Calculated properties

* breakdown of Al(CH2CHCH2)(C2H5) already adsorbed on Al/Ir-terminated IrAl(110) into Al(CH2CHCH2)* and C2H5*: rev-vdW-DF2 (remark: this method puts whole depositions too far uphill) reaction energy E_rxn, non-interacting separate adsorbates 0.37 eV